Crystal & Space group & Case & Functional & Remark & Result \\
\hline
tetragonal GeO₂ & - & Au(Ge), charge -1, spin 1, about D2h symmetry, nucleus: Ge with 6 O at 1.82 to 1.94 Å, 2.92 Å from the atom with the most spin, mean of 2 alike & DD-PBE0 on HSE06 geometries & the isotropic part lacks core polarization & ⁷³Ge Fermi contact hyperfine interaction 4.56 MHz; uniaxial part (A∥ − A_iso)/2 of the Ge-73 hyperfine tensor -0.08 MHz \\
vacant oxygen site near the boundary between the HfO₂ overlayer and indium-terminated InP(001) & - & 0.3 Å into the amorphous HfO2 from interface 1, the upper cation-terminated (001) face of InP against HfO2, at a site bonded to 1 Hf + 2 In, Fermi level at the VBM of InP, against O2 molecules & HISS & one site in one model; includes a wider rearrangement of the stack; not checked against measurements & E^f (q = +1) 1.07 eV; E^f (q = 0) 2.01 eV \\
GaAlSb₂ & No. 115 & Cl(Sb), chemically ordered alloy, elemental reservoirs (Δμi = 0 for all species) & HSE06 & not checked against measurements & energy of defect formation with the Fermi level at the gap centre 0.64 eV; ground-state defect charge for EF − EV = Eg/2 2 e; charge-state +2 formation energy (EF at the VB maximum) -0.45 eV; charge-state 0 formation energy (EF at the VB maximum) 0.89 eV; charge-state -1 formation energy (EF at the VB maximum) 1.97 eV \\
O/Ir(111) at θ = 1/4 ML, fcc hollow sites, (2×2) & - & band of the C-C stretch of CH3 bonded to C (mixed with the rock of CH3 bonded to C; bend of CH bonded to two C and Ru; one mode per cell) at the reacting site after the step Ru(EtCp)2 → C14H17Ru* + H* (Ru(EtCp)2 dissociates at a C-H bond of an ethyl's CH3), A_cell = 1.0 nm² & r²SCAN+rVV10 & such values missed their lab check in r2SCAN+rVV10; the product may have lower forms & harmonic frequency ω 985 cm⁻¹; harmonic vibrational frequency upon H-to-D isotopic substitution 762 cm⁻¹ \\
MoTe₂ (2H polytype, P63/mmc) containing 2.6×10²⁰ V atoms per cm³ on 2% of its Mo lattice sites & - & layered bulk, neutral dopants in a periodic supercell, undoped r2SCAN+rVV10 lattice parameters, without SOC & LAK on r²SCAN+rVV10 geometries & not checked against measurements & Fermi level penetration into the valence band (rigid bands of the pure host, same hole density) 0.081 eV; rigid-band DOS at EF of the host at the same p-type carrier concentration 5.9e+21 per eV per cm³ \\
α-cristobalite SiO₂(101) surface with 4.9 single silanol groups per nm² & - & band of the symmetric C-H stretch of CH2 bonded to C and O (one mode per cell) at the reacting site after the step O-H* + SiMe3(OEt) → O-SiMe2(OEt)* + CH4, A_cell = 1.6 nm² & PBEsol & such values missed their lab check in r2SCAN+rVV10; the product may have lower forms & harmonic frequency ω 2923 cm⁻¹ \\
amorphous In-Ga-Zn oxide (In:Ga:Zn = 1:1:4) & - & Ga atom (bonded to 4 O; 2.54 Å from the defect) at interstitial H (charge -1; as a hydroxyl; nearest metals Ga at 2.5 Å, Zn at 2.6 Å, Zn at 2.6 Å, Zn at 2.9 Å and Ga at 2.9 Å) & LAK on r²SCAN geometries & such values missed their lab check; a learned potential made the glass; it may ionize in a larger cell; metals trap two of the electrons, and in HSE06 such forms are almost never as stable as charge +1 & C_Q(⁷¹Ga) 15.4 MHz \\
monoclinic ZrO₂ & - & Y(Zr)–Al(Zr) center, charge -2, atom: O with 1 Al at 1.87 Å, 1 Zr at 2.08 Å and 1 Y at 2.25 Å, 1.9 Å from the defect & r²SCAN ΔSCF & such values missed their lab check & O 1s binding energy shift with respect to the corresponding site in the pristine bulk -0.82 eV; O 1s binding energy minus its site-averaged value in the defect-free lattice -1.05 eV; initial-state contribution to the O 1s core-level shift relative to the same site in the perfect crystal -1.04 eV; ΔEB(O 1s) due to final-state effects (vs. the same site in the pristine host) 0.22 eV \\
gallium zinc oxide (amorphous, 2 Ga per 1 Zn) & - & O atom (bonded to 3 Ga and 1 Zn; 2.76 Å from the defect) at interstitial H (charge +1; as a hydroxyl; nearest metals Ga at 2.4 Å, Ga at 2.5 Å, Zn at 2.5 Å, Ga at 2.6 Å and Ga at 3.4 Å) & LAK on r²SCAN geometries & such values missed their lab check; a learned potential made the glass; includes a lasting rearrangement of the glass & ¹⁷O quadrupole coupling constant (C_Q) -1.83 MHz \\
Ta substituting for Ni at the Σ3 (111)[1-10] symmetric tilt grain boundary in NiAl with the CsCl structure & - & solute on the Ni site 2.6 Å away from the interface plane, boundary area of 0.57 nm² per solute atom & r²SCAN & not checked against measurements & solute binding energy relative to a substitutional site in bulk NiAl, negative if bound -0.72 eV \\
amorphous Ga-Zn oxide (Ga:Zn = 5:1) & - & Zn atom (bonded to 4 O; to 6 O without the defect; 2.51 Å from the defect) at an O vacancy (charge +2; the missing O was bonded to 2 Ga and 2 Zn; nearest metals Ga at 2.2 Å, Ga at 2.4 Å, Zn at 2.5 Å, Zn at 2.8 Å and Ga at 3.4 Å) & LAK on r²SCAN geometries & such values missed their lab check; a learned potential made the glass & ⁶⁷Zn NMR quadrupolar coupling parameter C_Q -29.4 MHz \\
amorphous Si₃N₄ substrate covered with NH₂ at 4.3 per nm² and NH at 4.3 per nm² & - & etch step (*N)3Si(NH2) + HF(g) + NH3(g) → (*N)3SiF + NH3(g) + NH3(g) (HF replacing NH2, with NH3 as the proton's relay), initial d(Si-N) = 1.73, 1.73, 1.79, 1.79 Å at the reacting Si, 1.73 Å bond broken, cell area 1.16 nm² & r²SCAN+rVV10 & this method missed its lab check on barriers; a proton is already shared or passed in the adsorbed state; its edge-sharing tetrahedra may be unusually reactive; one patch of a glass that a learned potential made; one site of one small amorphous model; the surface is metastable, as it has a lower form & forward barrier from the adsorbed state 1.10 eV; overall activation barrier including desorption (largest uphill energy difference from any state to a later one) 1.10 eV \\
Mo(110) (clean) & - & band of the up-and-down vibration of H bonded to three Mo (mixed with the in-plane vibration of H bonded to three Mo; one mode per cell) at the reacting site before the step C5H5* + H* → CpH (earlier: CpH dissociates at a bond to H), A_cell = 1.1 nm² & rev-vdW-DF2 & not checked against measurements & IIR per cell (E ⊥ surface) 0.8 km/mol \\
IrO₂ & No. 136 & vacancy-mediated bismuth diffusion, substitutional on the Ir site, paired with an Ir vacancy, chemical potentials limited by the elemental phases or spontaneous vacancy formation, competing compounds neglected & RPBE on r²SCAN geometries & the same calculation in r2SCAN missed its lab check; diffusion in real samples may be far faster & activation energy for diffusion including vacancy formation in the iridium-rich limit 5.89 eV; activation energy for diffusion including vacancy formation in the oxygen-rich limit 4.07 eV \\
a-Al₂O₃ functionalized with OH at 7.2 groups/nm² & - & Ru atom (in a molecule with no bond to the surface; bonded to 10 C) of intact adsorbed (2,4-dimethylpentadienyl)(ethylcyclopentadienyl)ruthenium, θ = 0.90 nm⁻² & r²SCAN+rVV10 & one small patch, and a learned potential made the glass; the surface is metastable, as it has a lower form & smallest bonded Ru–C distance 2.15 angstrom; longest Ru–C bond length 2.22 angstrom; Δz above the uppermost heavy atom of the adsorbate-free surface 1.9 angstrom \\
unsaturated bond on a Ga atom bonded to three N atoms, close to the interface of SiO₂ on the polar faces of Al₀.₂₅Ga₀.₇₅N & - & 0.6 Å into the Al0.25Ga0.75N from interface 1, the metal face, (0001), of Al0.25Ga0.75N against SiO2, total charge 0, reaction: among the atoms of Ga-H + H2O, a step that breaks Ga-H and O-H and forms Ga-O and H-H & HSE06 & one path at one site in one model; not checked against measurements & IS energy vs. isolated neutral passivated site + H₂O(g) -2.11 eV; final-state energy EFS measured from the neutral passivated site and gas-phase H₂O at infinite separation -1.02 eV \\